Relaxed structures from a DFT study of interstitial As in BiSbTe3 (P2/m)

They can include metastable forms and reference structures, such as a clean host or a free molecule. Learned potentials proposed many of the starting structures, and made any amorphous part.

A periodic cell (1 As, 10 Bi, 10 Sb and 30 Te atoms, atomic moments summing to 0.5 μB), relaxed in r2SCAN+rVV10:
51
Lattice="-7.5259 8.6777 0.0044 5.0161 4.3389 10.3884 2.5098 8.6777 -10.3928" pbc="T T T"
Te -4.99 17.323 -10.335
Sb 1.299 10.827 -8.446
Bi -2.522 13.025 -8.266
Te 0.183 13.095 -6.798
Te 0.116 8.665 -6.697
Te 3.67 10.821 -6.589
Te -3.809 15.171 -6.53
As -1.942 9.436 -4.555
Te -0.785 11.587 -3.859
Te -1.3 6.372 -3.683
Te -1.253 15.232 -3.68
Te -1.268 19.475 -3.723
Te 2.366 8.705 -3.645
Te -5.108 12.989 -3.645
Te 2.531 13.102 -3.63
Bi -2.667 8.534 -2.011
Bi 5.062 12.994 -1.958
Bi -2.556 17.343 -1.956
Sb 1.203 6.507 -1.94
Sb -6.314 10.816 -1.941
Sb 1.359 10.899 -1.879
Bi -2.578 13.08 -1.892
Sb 1.232 15.173 -1.94
Te -0.009 8.739 -0.092
Te -0.011 4.312 -0.006
Te 3.671 6.513 0.042
Te -3.776 10.799 0.031
Te -3.863 6.372 0.095
Te 3.804 10.842 0.093
Te -0.036 13.021 0.076
Te 3.705 15.123 0.084
Te -0.068 17.272 0.099
Sb -1.234 6.565 1.917
Sb 6.319 10.8 2.034
Sb -1.276 10.86 2.036
Sb -1.296 15.199 2.029
Bi 2.467 4.31 2.07
Bi -5.042 8.662 2.103
Bi 2.431 8.691 2.092
Bi 2.468 12.993 2.065
Te -2.418 8.604 3.705
Te 5.058 8.683 3.735
Te -2.485 12.941 3.733
Te 1.167 6.49 3.77
Te 1.158 10.812 3.824
Te 1.115 15.084 3.851
Te 3.799 6.471 6.659
Te -0.128 8.657 6.731
Te -0.258 12.88 6.8
Bi 2.47 8.561 8.424
Sb -1.371 10.724 8.447

A periodic cell (1 As, 10 Bi, 10 Sb and 30 Te atoms, charge -1), relaxed in r2SCAN+rVV10:
51
Lattice="-7.5259 8.6777 0.0044 5.0161 4.3389 10.3884 2.5098 8.6777 -10.3928" pbc="T T T"
Sb 1.324 10.819 -8.372
Bi -2.409 13.065 -8.404
Te 0.124 8.614 -6.712
Te 0.132 12.977 -6.662
Te 3.723 10.827 -6.587
Te -3.785 15.124 -6.601
Te -1.167 10.792 -3.778
Te -1.05 6.442 -3.71
Te 2.46 8.663 -3.654
Te 2.454 12.982 -3.667
Te -1.182 15.115 -3.742
Te -5.111 13.13 -3.556
Bi -2.665 8.488 -2.226
Sb 1.206 10.775 -1.971
Bi -2.482 12.921 -2.024
Bi 5.053 12.978 -2.001
Bi -2.451 17.275 -1.997
Sb 1.275 6.597 -1.862
Sb 1.232 15.016 -1.941
Sb -6.368 11.036 -1.755
Te -3.725 6.579 0.042
Te -7.477 8.67 0.015
Te -0.03 8.683 0.009
Te -3.764 10.801 0.034
Te 3.818 10.795 -0.031
Te -3.682 15.115 0.045
Te 3.819 15.18 -0.015
Te -0.04 4.466 0.122
Te -0.008 12.935 0.055
Te -0.018 17.187 0.114
Bi 2.482 8.627 1.928
Bi 2.57 12.978 1.928
Sb -1.258 10.814 2.019
Sb 6.322 10.81 2.004
Sb -1.183 15.214 2.024
Bi 2.565 4.285 2.063
Sb -1.215 6.509 2.091
Bi -4.998 8.659 2.077
Te 1.423 15.209 3.641
Te 5.119 8.658 3.683
Te 1.284 10.821 3.67
Te -2.418 12.884 3.744
Te 1.269 6.532 3.781
Te -2.416 8.681 3.768
Te -0.356 14.205 6.233
As 0.314 11.738 6.555
Te -3.693 10.81 6.67
Te 3.783 6.58 6.765
Te -0.135 8.535 6.787
Bi 2.489 8.682 8.416
Sb -1.294 10.685 8.431

A periodic cell (1 As, 10 Bi, 10 Sb and 30 Te atoms, charge -1), relaxed in r2SCAN+rVV10 with forces of up to 0.10 eV/Å left:
51
Lattice="-7.5259 8.6777 0.0044 5.0161 4.3389 10.3884 2.5098 8.6777 -10.3928" pbc="T T T"
Sb 1.221 10.625 -8.441
Bi -2.453 12.96 -8.42
Te -0.106 8.593 -6.774
Te 0.178 12.905 -6.762
As 3.097 9.688 -6.726
Te -3.788 15.074 -6.707
Te -1.28 15.156 -3.868
Te -1.223 6.511 -3.786
Te -1.215 10.835 -3.791
Te -5.172 13.05 -3.723
Te 2.323 8.685 -3.632
Te 2.248 13.105 -3.597
Bi -2.524 8.671 -2.058
Sb -6.323 10.795 -2.059
Bi -2.54 13.009 -2.12
Bi 5.008 13.004 -2.115
Bi -2.507 17.328 -2.15
Sb 1.194 6.45 -1.94
Sb 1.176 10.846 -1.924
Sb 1.19 15.229 -1.923
Te -3.671 6.41 -0.064
Te 3.787 10.885 -0.101
Te 3.652 15.137 -0.145
Te -3.722 15.29 -0.101
Te -0.011 4.27 0.035
Te -0.032 8.66 -0.006
Te -3.829 10.848 -0.024
Te -0.119 13.026 -0.034
Te -0.005 17.447 -0.01
Bi 2.584 4.509 1.933
Sb -1.26 6.452 1.928
Bi -5.06 8.606 1.921
Sb 6.275 10.8 1.937
Bi 2.4 12.997 1.936
Bi 2.5 8.777 1.962
Sb -1.307 10.838 1.95
Sb -1.204 15.248 1.95
Te -2.497 8.661 3.639
Te -2.331 13.093 3.588
Te 1.265 6.647 3.667
Te 5.081 8.672 3.66
Te 1.152 10.852 3.721
Te 1.22 15.178 3.715
Te 1.562 3.243 4.353
Te 3.804 6.478 6.522
Te -3.588 10.858 6.6
Te -0.101 8.601 6.658
Te -0.083 13.023 6.665
Bi 2.518 8.649 8.287
Sb -1.251 10.77 8.39
Te -2.534 12.941 10.257

A periodic cell (1 As, 20 Bi, 20 Sb and 60 Te atoms, charge -1), relaxed in r2SCAN+rVV10:
101
Lattice="10.0357 4.3389 -10.3972 -2.5098 13.0166 10.3928 12.5419 4.3389 10.384" pbc="T T T"
Te 11.261 6.509 -6.788
Te 7.613 4.401 -6.717
Te 6.385 6.519 -3.764
As 10.49 5.581 -3.732
Te 14.007 6.527 -3.733
Te 9.936 8.831 -3.635
Bi 5.043 4.35 -2.052
Sb 16.347 6.506 -1.954
Sb 8.778 6.657 -1.983
Bi 12.601 8.689 -2.017
Sb 8.751 10.927 -1.955
Te 3.787 2.177 -0.053
Te 7.545 4.34 -0.026
Te 3.778 6.533 -0.039
Te 15.052 8.64 0.005
Te 11.317 10.756 -0.026
Te 18.791 10.835 -0.024
Te 7.486 13.043 0.038
Te 11.29 15.088 -0.015
Te 11.292 6.539 0.08
Te 7.467 8.788 0.108
Te 15.007 12.91 0.063
Bi 2.521 4.34 1.945
Sb 21.329 10.846 1.927
Bi 10.085 17.338 1.903
Bi 10.017 4.338 2.022
Sb 6.28 6.511 1.973
Sb 13.8 6.498 2.021
Bi 2.492 8.675 2.02
Sb 6.26 10.843 2.017
Bi 10.071 12.925 1.957
Bi 17.539 13.004 2.044
Sb 6.281 15.16 1.991
Bi 9.991 8.679 2.097
Bi 17.563 8.682 2.059
Sb 13.799 10.81 2.065
Sb 13.803 15.13 2.055
Te 8.851 15.114 3.567
Te 5.073 4.324 3.655
Te 1.194 6.484 3.725
Te 12.582 8.631 3.746
Te 5.059 8.66 3.697
Te 12.571 12.928 3.741
Te 20.151 13.008 3.668
Te 5.073 13.099 3.729
Te 12.595 17.346 3.679
Te 8.675 6.486 3.771
Te 16.25 6.514 3.781
Te 16.243 10.835 3.792
Te 8.68 10.866 3.789
Te 16.24 15.169 3.773
Te 7.3 16.162 6.255
Te 3.843 6.467 6.615
Te 11.345 6.491 6.624
Te 3.816 10.789 6.635
Te 11.337 10.848 6.635
Te 18.888 15.205 6.637
Te 7.468 4.312 6.703
Te 7.439 8.622 6.708
Te -0.07 8.67 6.703
Te 14.989 8.681 6.674
Te 14.99 13.027 6.682
Te 3.748 15.088 6.703
Te 11.327 15.214 6.653
Te 14.983 17.346 6.696
Te 7.375 12.831 6.825
Bi 9.984 17.536 8.322
Bi 10.053 4.332 8.359
Sb 6.263 6.459 8.415
Sb 13.779 6.512 8.38
Bi 2.522 8.625 8.355
Bi 10.046 8.676 8.355
Sb -1.286 10.835 8.405
Sb 13.786 10.856 8.36
Bi 2.454 12.945 8.353
Bi 10.038 13.042 8.374
Bi 17.57 13.03 8.35
Sb 13.743 15.2 8.371
Bi 17.553 17.347 8.37
Sb 6.217 10.704 8.451
Sb 6.12 14.97 8.537
Te 12.544 8.689 10.335
Te 12.549 4.342 10.354
Te 8.76 10.818 10.397
Te 12.532 13.013 10.377
Te 8.739 15.188 10.388
Te 16.294 15.188 10.392
Te 12.553 17.36 10.42
Te 16.335 19.529 10.42
Te 4.925 12.845 10.499
Sb 11.296 10.839 12.378
Bi 7.507 13.017 12.399
Sb 3.791 15.171 12.378
Sb 11.287 15.183 12.358
Bi 15.023 17.359 12.421
Te 10.095 13.003 14.064
Te 6.192 15.173 14.144
Te 13.71 15.173 14.13
Te 10.088 17.329 14.084
Te 8.836 15.163 17.024
Te 12.447 17.319 17.074

A periodic cell (1 As, 20 Bi, 20 Sb and 60 Te atoms, charge +1), relaxed in r2SCAN+rVV10:
101
Lattice="10.0357 4.3389 -10.3972 -2.5098 13.0166 10.3928 12.5419 4.3389 10.384" pbc="T T T"
Te 7.565 4.365 -6.766
Te 11.234 6.511 -6.667
As 8.981 5.985 -4.319
Te 6.267 6.505 -3.781
Te 13.844 6.5 -3.789
Te 9.946 8.921 -3.59
Bi 5.038 4.319 -1.986
Sb 16.278 6.52 -2.029
Bi 12.615 8.718 -2.04
Sb 8.755 11.036 -1.922
Sb 8.823 6.832 -1.778
Te 3.768 2.183 -0.002
Te 7.558 4.385 -0.019
Te 3.778 6.528 0.018
Te 11.29 6.526 -0.041
Te 15.039 8.675 -0.016
Te 11.317 10.817 -0.023
Te 15.037 12.997 0.024
Te 7.472 13.085 0.03
Te 7.455 8.878 0.163
Sb 21.341 10.874 1.947
Bi 10.018 4.342 2.036
Bi 2.522 4.377 2.021
Sb 6.291 6.54 2.03
Sb 13.812 6.523 2.037
Bi 2.498 8.693 2.043
Bi 17.525 8.72 1.993
Sb 13.816 10.858 1.995
Bi 10.043 12.987 1.958
Bi 17.546 13.03 2.042
Sb 6.251 15.183 1.963
Bi 10.046 17.335 1.995
Bi 10.027 8.7 2.084
Sb 6.27 10.875 2.083
Sb 13.801 15.165 2.051
Te 8.745 15.114 3.631
Te 5.094 4.36 3.693
Te 5.072 8.691 3.732
Te 12.618 8.685 3.718
Te 12.595 13.009 3.7
Te 20.144 13.043 3.676
Te 12.608 17.377 3.685
Te 1.192 6.533 3.758
Te 8.72 6.519 3.778
Te 16.214 6.553 3.766
Te 8.726 10.883 3.784
Te 16.226 10.864 3.757
Te 5.029 13.147 3.755
Te 16.236 15.197 3.78
Te 7.648 16.695 6.485
Te 3.854 6.525 6.617
Te 11.357 6.52 6.631
Te 3.832 10.845 6.637
Te 11.376 10.854 6.636
Te 11.381 15.161 6.639
Te 7.458 4.35 6.692
Te -0.069 8.731 6.715
Te 7.468 8.67 6.7
Te 14.998 8.691 6.71
Te 15.026 13.034 6.722
Te 3.818 15.181 6.675
Te 18.881 15.236 6.667
Te 14.975 17.365 6.683
Te 7.43 12.951 6.759
Bi 17.55 17.418 8.338
Bi 10.041 4.364 8.358
Sb 6.27 6.515 8.396
Sb 13.778 6.531 8.393
Bi 2.537 8.68 8.363
Bi 10.063 8.695 8.357
Sb 6.257 10.801 8.411
Sb -1.277 10.901 8.41
Sb 13.809 10.866 8.396
Bi 2.502 13.009 8.358
Bi 10.053 13.002 8.378
Sb 13.787 15.205 8.401
Bi 10.083 17.327 8.354
Bi 17.559 13.142 8.45
Sb 6.19 15.057 8.523
Te 12.535 4.368 10.382
Te 8.771 6.531 10.391
Te 12.553 8.702 10.384
Te 1.257 10.84 10.386
Te 8.776 10.848 10.399
Te 4.985 12.974 10.422
Te 12.551 13.035 10.39
Te 8.77 15.184 10.399
Te 16.31 15.22 10.389
Te 12.527 17.367 10.368
Te 16.264 19.549 10.375
Sb 11.305 10.863 12.386
Bi 7.514 13.016 12.435
Sb 3.787 15.215 12.379
Sb 11.297 15.19 12.38
Bi 15.036 17.413 12.472
Te 10.1 13.033 14.084
Te 6.203 15.207 14.148
Te 13.726 15.207 14.143
Te 10.099 17.361 14.086
Te 8.843 15.217 17.019
Te 12.466 17.366 17.084

A periodic cell (1 As, 20 Bi, 20 Sb and 60 Te atoms, atomic moments summing to 0.6 μB), relaxed in r2SCAN+rVV10:
101
Lattice="10.0357 4.3389 -10.3972 -2.5098 13.0166 10.3928 12.5419 4.3389 10.384" pbc="T T T"
Te 7.569 4.372 -6.75
Te 11.283 6.519 -6.721
As 9.238 5.744 -4.399
Te 13.848 6.477 -3.772
Te 6.214 6.674 -3.684
Te 9.917 8.856 -3.635
Bi 5.032 4.388 -2.009
Sb 16.286 6.523 -2.022
Sb 8.682 6.736 -1.979
Bi 12.57 8.679 -2.037
Sb 8.75 10.982 -1.966
Te 3.786 2.199 -0.038
Te 7.544 4.366 -0.013
Te 11.258 6.509 -0.035
Te 3.77 6.567 0.007
Te 15.027 8.677 -0.022
Te 11.316 10.811 -0.046
Te 15.037 12.982 0.019
Te 7.485 13.079 0.009
Te 7.453 8.835 0.112
Sb 21.344 10.855 1.942
Bi 10.046 12.982 1.927
Sb 6.256 15.175 1.943
Bi 10.073 17.354 1.936
Bi 10.021 4.347 2.026
Bi 2.54 4.37 1.987
Sb 6.295 6.54 2.005
Sb 13.783 6.522 2.006
Bi 10.015 8.688 2.041
Bi 17.515 8.683 2.01
Sb 13.8 10.845 2.005
Sb 6.286 10.859 2.038
Bi 17.545 13.012 2.043
Sb 13.802 15.166 2.035
Bi 2.506 8.713 2.06
Te 8.767 15.134 3.573
Te 5.091 4.356 3.682
Te 5.09 8.695 3.723
Te 12.591 8.686 3.705
Te 12.58 13.008 3.689
Te 20.15 13.023 3.674
Te 12.602 17.365 3.67
Te 1.203 6.515 3.752
Te 8.713 6.523 3.763
Te 16.193 6.571 3.779
Te 8.74 10.881 3.753
Te 16.222 10.863 3.76
Te 5.085 13.133 3.752
Te 16.227 15.185 3.777
Te 3.843 6.492 6.61
Te 11.355 6.522 6.627
Te 3.844 10.844 6.626
Te 11.363 10.85 6.642
Te 18.868 15.239 6.647
Te 7.881 16.562 6.565
Te 7.454 4.339 6.685
Te -0.064 8.707 6.697
Te 7.464 8.663 6.7
Te 14.989 8.712 6.699
Te 14.978 13.053 6.713
Te 3.855 15.232 6.664
Te 11.43 15.164 6.692
Te 14.972 17.356 6.691
Te 7.439 12.929 6.774
Bi 2.539 8.669 8.345
Bi 2.524 13.032 8.33
Bi 17.55 17.403 8.345
Bi 10.041 4.357 8.353
Sb 6.253 6.5 8.394
Sb 13.787 6.538 8.381
Bi 10.051 8.683 8.365
Sb 6.256 10.787 8.421
Sb -1.267 10.886 8.391
Sb 13.791 10.865 8.402
Bi 10.066 12.996 8.397
Bi 17.496 13.142 8.427
Sb 13.811 15.197 8.432
Sb 6.214 15.055 8.514
Bi 10.167 17.334 8.456
Te 1.278 10.839 10.341
Te 12.539 4.366 10.357
Te 8.769 6.521 10.389
Te 12.552 8.704 10.374
Te 8.776 10.844 10.403
Te 4.984 12.964 10.431
Te 12.553 13.035 10.412
Te 8.785 15.173 10.433
Te 12.585 17.379 10.438
Te 16.263 19.553 10.378
Te 16.294 15.282 10.473
Sb 11.312 10.853 12.398
Bi 7.512 13.01 12.444
Sb 3.79 15.213 12.37
Sb 11.306 15.199 12.409
Bi 15.066 17.403 12.508
Te 10.101 13.026 14.094
Te 6.194 15.201 14.148
Te 10.089 17.374 14.094
Te 13.73 15.213 14.185
Te 8.841 15.206 17.015
Te 12.475 17.375 17.072

A periodic cell (1 As, 20 Bi, 20 Sb and 60 Te atoms, charge +3), relaxed in r2SCAN+rVV10:
101
Lattice="10.0357 4.3389 -10.3972 -2.5098 13.0166 10.3928 12.5419 4.3389 10.384" pbc="T T T"
Te 11.248 6.474 -6.761
Te 7.598 4.359 -6.743
Te 6.395 6.556 -3.796
Te 13.849 6.468 -3.651
Te 9.989 8.694 -3.695
Te 10.079 4.32 -3.598
Bi 5.07 4.409 -2.109
Sb 16.269 6.478 -1.999
Sb 8.79 6.667 -1.982
Bi 12.548 8.692 -1.992
Sb 8.751 10.912 -2.004
Te 3.786 2.228 -0.093
Te 7.523 4.335 0.045
Te 3.776 6.531 -0.013
Te 7.544 8.691 -0.041
Te 15.04 8.674 0.022
Te 11.286 10.853 0.006
Te 18.796 10.854 -0.012
Te 7.541 13.032 -0.038
Te 15.029 13.011 0.021
Te 11.256 6.551 0.072
Bi 10.025 17.425 1.677
Sb 6.14 15.285 1.828
Sb 21.288 10.87 1.914
Bi 10.111 13.011 1.939
Bi 2.508 4.374 1.966
Sb 6.277 6.553 2.003
Bi 2.49 8.672 2.043
Bi 17.524 8.7 2.04
Sb 13.814 10.812 1.979
Sb 13.797 15.077 1.965
Bi 10.016 4.348 2.117
Sb 13.818 6.518 2.058
Bi 10.012 8.696 2.1
Sb 6.333 10.921 2.11
Bi 17.531 12.983 2.063
Te 5.077 4.382 3.648
Te 8.734 15.239 3.629
Te 12.471 17.336 3.597
Te 1.189 6.494 3.739
Te 5.086 8.711 3.704
Te 12.598 8.699 3.726
Te 12.611 13.007 3.684
Te 20.146 13.008 3.668
Te 5.122 13.078 3.697
Te 8.691 6.538 3.796
Te 16.252 6.529 3.799
Te 8.737 10.922 3.782
Te 16.224 10.855 3.78
Te 16.189 15.153 3.781
As 10.093 17.019 5.158
Te 3.818 6.459 6.61
Te 11.328 6.533 6.579
Te 3.831 10.836 6.589
Te 3.875 15.213 6.61
Te 18.888 15.201 6.604
Te 7.403 4.321 6.672
Te -0.065 8.677 6.66
Te 7.438 8.667 6.689
Te 14.992 8.726 6.669
Te 11.332 10.881 6.658
Te 7.436 12.991 6.729
Te 14.975 13.058 6.73
Te 14.979 17.356 6.72
Te 11.326 15.212 6.771
Bi 10.015 4.368 8.273
Sb 6.247 6.482 8.339
Sb 13.781 6.56 8.287
Bi 2.529 8.67 8.293
Bi 10.026 8.685 8.345
Sb -1.273 10.862 8.328
Bi 2.537 13.04 8.274
Bi 17.589 13.036 8.326
Bi 17.611 17.385 8.317
Sb 6.223 10.834 8.393
Sb 13.769 10.893 8.415
Sb 6.249 15.112 8.447
Bi 9.949 12.94 8.458
Sb 13.956 15.225 8.551
Bi 10.01 17.337 8.69
Te 12.473 4.356 10.294
Te 1.283 10.827 10.312
Te 12.531 8.688 10.357
Te 8.75 10.838 10.39
Te 5.002 13.026 10.36
Te 12.539 13.028 10.413
Te 16.318 15.199 10.362
Te 16.311 19.534 10.414
Te 8.742 15.156 10.475
Te 12.602 17.372 10.47
Sb 3.793 15.338 12.281
Sb 11.305 10.841 12.368
Bi 7.447 12.979 12.49
Sb 11.286 15.161 12.466
Bi 15.03 17.352 12.513
Te 10.075 12.995 14.099
Te 10.1 17.36 14.136
Te 6.142 15.191 14.158
Te 13.734 15.168 14.192
Te 8.829 15.202 16.967
Te 12.476 17.373 17.03

A periodic cell (1 As, 20 Bi, 20 Sb and 60 Te atoms, charge +2, atomic moments summing to 0.6 μB), relaxed in r2SCAN+rVV10 with forces of up to 0.11 eV/Å left:
101
Lattice="10.0357 4.3389 -10.3972 -2.5098 13.0166 10.3928 12.5419 4.3389 10.384" pbc="T T T"
Te 7.554 4.304 -6.707
Te 11.203 6.472 -6.626
Te 13.862 6.482 -3.809
Te 9.961 4.323 -3.711
Te 6.342 6.503 -3.749
Te 9.946 8.654 -3.736
Sb 16.289 6.497 -2.072
Bi 12.544 8.662 -2.102
Sb 8.741 10.826 -2.067
Bi 5.102 4.357 -1.992
Sb 8.779 6.501 -2.008
Te 15.051 8.637 -0.079
Te 11.267 10.834 -0.063
Te 3.751 2.168 0.012
Te 7.525 4.34 -0.009
Te 11.281 6.505 -0.033
Te 7.514 8.669 -0.007
Te 18.796 10.823 -0.029
Te 7.515 13 -0.008
Te 3.771 6.505 0.057
Sb 13.789 10.836 1.665
Sb 13.813 6.453 1.931
Bi 17.555 8.536 1.94
Bi 17.571 13.119 1.913
Sb 13.835 15.225 1.93
Bi 10.027 4.347 2.043
Bi 9.982 8.67 1.991
Sb 6.275 10.825 1.993
Sb 21.297 10.811 2.032
Bi 9.976 12.993 1.986
Sb 6.274 15.126 2.033
Bi 10.031 17.338 2.01
Bi 2.485 4.31 2.08
Sb 6.289 6.501 2.056
Bi 2.495 8.679 2.08
Te 12.629 8.705 3.551
Te 16.245 10.826 3.596
Te 12.65 12.965 3.564
Te 5.082 4.33 3.71
Te 16.208 6.493 3.731
Te 5.09 8.687 3.718
Te 8.71 10.838 3.736
Te 5.076 13.014 3.701
Te 20.096 13.005 3.672
Te 8.717 15.167 3.744
Te 16.229 15.193 3.715
Te 12.61 17.347 3.66
Te 1.182 6.503 3.794
Te 8.72 6.521 3.767
As 13.998 10.785 5.213
Te 3.82 6.501 6.584
Te 11.339 6.477 6.647
Te 3.826 10.87 6.606
Te 18.863 15.142 6.598
Te 3.818 15.194 6.64
Te 11.378 15.197 6.632
Te 7.45 4.312 6.651
Te -0.086 8.657 6.663
Te 7.474 8.679 6.68
Te 11.385 10.84 6.736
Te 7.482 13.031 6.68
Te 14.977 17.32 6.678
Te 14.937 8.727 6.821
Te 14.936 12.978 6.822
Bi 10.011 4.302 8.328
Sb 6.251 6.506 8.334
Bi 2.513 8.688 8.296
Sb 6.268 10.874 8.333
Bi 17.567 17.312 8.316
Bi 10.032 17.369 8.344
Bi 10.023 8.615 8.402
Sb -1.277 10.803 8.379
Bi 2.497 13.022 8.367
Bi 17.6 12.989 8.391
Bi 10.057 13.103 8.364
Sb 6.258 15.197 8.376
Sb 13.765 15.262 8.445
Sb 13.689 6.373 8.47
Sb 13.756 10.847 8.725
Te 5.018 8.695 10.314
Te 12.513 8.644 10.444
Te 1.242 10.832 10.364
Te 8.786 10.862 10.388
Te 5.01 13.015 10.386
Te 12.518 13.048 10.446
Te 8.769 15.202 10.386
Te 16.3 15.175 10.402
Te 12.531 17.355 10.386
Te 16.305 19.477 10.369
Sb 11.297 10.844 12.429
Bi 7.501 13.04 12.423
Sb 3.757 15.184 12.376
Sb 11.275 15.191 12.446
Bi 15.021 17.319 12.421
Te 10.078 13.028 14.103
Te 6.191 15.196 14.142
Te 10.089 17.382 14.09
Te 13.71 15.197 14.18
Te 8.83 15.152 17.007
Te 12.445 17.336 17.103
Te 10.018 17.34 20.745

A periodic cell (1 As, 20 Bi, 20 Sb and 60 Te atoms, charge -1), relaxed in r2SCAN+rVV10:
101
Lattice="10.0357 4.3389 -10.3972 -2.5098 13.0166 10.3928 12.5419 4.3389 10.384" pbc="T T T"
Te 7.578 4.29 -6.719
Te 11.22 6.413 -6.65
Te 13.876 6.549 -3.804
Te 9.953 4.352 -3.718
Te 6.302 6.517 -3.732
Te 9.939 8.69 -3.701
Bi 5.004 4.284 -2.071
Bi 12.556 8.704 -2.09
Sb 8.748 6.503 -2.032
Sb 16.276 6.503 -2.009
Sb 8.752 10.837 -1.944
Te 3.752 2.085 -0.088
Te 15.077 8.741 -0.073
Te 7.509 4.324 -0.027
Te 3.728 6.399 0.044
Te 11.294 6.528 -0.041
Te 7.516 8.641 0.03
Te 11.314 10.84 -0.002
Te 7.532 12.982 0.033
Te 11.326 15.153 -0.015
Te 7.569 17.272 -0.041
Sb 13.822 6.611 1.91
Sb 21.363 10.698 1.929
Bi 2.551 4.219 2.019
Bi 10.002 4.396 1.956
Sb 6.264 6.474 1.992
Bi 2.477 8.603 2.03
Bi 10.023 8.685 2.008
Bi 17.528 8.711 2.023
Sb 6.269 10.803 1.999
Sb 13.828 10.886 1.967
Bi 10.047 13.003 2.025
Bi 17.548 13.055 1.998
Sb 6.272 15.14 1.982
Sb 13.878 15.198 2.004
Bi 10.04 17.303 2.004
Te 20.194 12.819 3.562
Te 5.101 4.261 3.68
Te 1.252 6.334 3.683
Te 8.715 6.504 3.724
Te 16.215 6.52 3.735
Te 5.071 8.623 3.69
Te 12.622 8.693 3.654
Te 8.718 10.83 3.748
Te 16.248 10.884 3.749
Te 5.059 12.974 3.684
Te 12.638 13.014 3.679
Te 8.718 15.153 3.744
Te 16.273 15.235 3.733
Te 12.616 17.334 3.671
Te 3.84 6.521 6.604
Te 11.34 6.471 6.619
Te 3.871 10.815 6.621
Te 11.371 10.856 6.626
Te 3.822 15.163 6.605
Te 11.362 15.201 6.621
Te 7.503 4.405 6.684
Te -0.06 8.623 6.72
Te 7.498 8.704 6.671
Te 14.974 8.676 6.659
Te 7.475 13.032 6.684
Te 14.985 13.01 6.731
Te 15.009 17.355 6.715
Te 18.759 15.112 6.858
Sb 13.807 6.435 8.288
Sb 6.288 6.516 8.35
Bi 2.523 8.683 8.349
Bi 10.046 17.391 8.306
Bi 10.021 4.356 8.404
Bi 10.069 8.679 8.358
Sb -1.219 10.828 8.417
Sb 6.293 10.832 8.364
Sb 13.764 10.825 8.398
Bi 2.565 12.98 8.355
Bi 10.046 13.016 8.355
Sb 6.266 15.174 8.392
Sb 13.762 15.191 8.391
Bi 17.495 12.943 8.486
Bi 17.51 17.362 8.495
Te 12.627 8.487 10.261
Te 8.778 15.23 10.303
Te 12.582 17.46 10.276
Te 8.768 6.53 10.392
Te 5.036 8.696 10.384
Te 8.823 10.852 10.372
Te 5.049 13.014 10.36
Te 12.514 12.989 10.406
Te 16.26 15.136 10.449
Te 16.264 19.539 10.437
Sb 11.412 10.598 12.208
Sb 3.738 15.146 12.311
Sb 11.303 15.317 12.391
Bi 15.004 17.339 12.444
Bi 7.63 13.198 12.482
Te 10.128 17.519 13.986
Te 13.695 15.113 14.146
Te 6.085 15.243 14.063
As 9.621 14.255 14.164
Te 10.249 11.786 14.503
Te 12.519 17.238 17.034
Te 8.801 15.167 17.168

A periodic cell (20 Bi, 20 Sb and 60 Te atoms), relaxed in r2SCAN+rVV10:
100
Lattice="10.0357 4.3389 -10.3972 -2.5098 13.0166 10.3928 12.5419 4.3389 10.384" pbc="T T T"
Te 7.59 4.32 -6.714
Te 11.223 6.478 -6.652
Te 6.332 6.512 -3.751
Te 13.871 6.515 -3.758
Te 9.968 4.349 -3.696
Te 9.965 8.686 -3.693
Bi 5.023 4.324 -2.034
Sb 8.759 6.506 -2.009
Sb 16.29 6.504 -1.988
Bi 12.552 8.678 -2.039
Sb 8.762 10.839 -1.996
Te 3.765 2.154 -0.007
Te 7.526 4.329 -0.011
Te 3.761 6.493 -0.002
Te 11.289 6.509 -0.01
Te 7.522 8.667 -0.001
Te 15.05 8.676 -0.012
Te 11.291 10.843 -0.009
Te 7.522 13.002 0
Te 11.294 15.174 -0.011
Te 7.525 17.34 -0.005
Bi 2.5 4.313 2.029
Bi 10.025 4.332 2.016
Sb 6.279 6.492 1.985
Sb 13.803 6.51 1.97
Bi 2.494 8.659 2.019
Bi 10.021 8.674 2.022
Bi 17.547 8.674 2.015
Sb 6.274 10.83 1.982
Sb 21.333 10.822 1.974
Sb 13.81 10.853 1.975
Bi 10.022 13.006 2.02
Bi 17.552 13.013 2.01
Sb 6.277 15.169 1.984
Sb 13.816 15.176 1.973
Bi 10.028 17.334 2.016
Te 5.083 4.311 3.675
Te 1.187 6.48 3.742
Te 8.713 6.491 3.739
Te 16.229 6.5 3.735
Te 5.075 8.65 3.677
Te 12.61 8.666 3.668
Te 8.707 10.832 3.743
Te 16.236 10.842 3.732
Te 5.079 12.995 3.681
Te 12.61 13.005 3.673
Te 20.137 12.988 3.661
Te 8.709 15.168 3.741
Te 16.24 15.176 3.73
Te 12.614 17.334 3.667
Te 3.836 6.51 6.632
Te 11.36 6.503 6.631
Te 3.837 10.846 6.63
Te 11.363 10.852 6.632
Te 3.833 15.184 6.639
Te 11.361 15.197 6.632
Te 18.88 15.183 6.637
Te 7.465 4.341 6.7
Te -0.065 8.677 6.707
Te 7.469 8.68 6.69
Te 14.986 8.68 6.693
Te 7.466 13.025 6.695
Te 14.985 13.024 6.701
Te 14.988 17.363 6.7
Bi 10.047 4.329 8.357
Sb 6.27 6.507 8.379
Sb 13.781 6.502 8.386
Bi 2.526 8.67 8.358
Bi 10.053 8.675 8.357
Sb -1.265 10.835 8.403
Sb 6.269 10.846 8.38
Sb 13.78 10.845 8.395
Bi 2.52 13.003 8.355
Bi 10.048 13.018 8.354
Bi 17.561 13.013 8.366
Sb 6.261 15.186 8.397
Sb 13.78 15.19 8.389
Bi 17.566 17.348 8.355
Bi 10.041 17.361 8.355
Te 8.784 6.5 10.379
Te 5.022 8.672 10.379
Te 12.546 8.663 10.376
Te 8.784 10.84 10.375
Te 5.023 13.009 10.378
Te 12.542 13.009 10.378
Te 8.783 15.183 10.378
Te 16.301 15.18 10.385
Te 12.541 17.354 10.379
Te 16.303 19.518 10.385
Sb 11.306 10.822 12.361
Bi 7.52 13.014 12.406
Sb 3.775 15.169 12.363
Sb 11.295 15.175 12.387
Bi 15.032 17.349 12.416
Te 10.105 12.989 14.062
Te 6.203 15.169 14.124
Te 13.724 15.163 14.132
Te 10.097 17.341 14.06
Te 8.85 15.18 17.033
Te 12.47 17.359 17.093
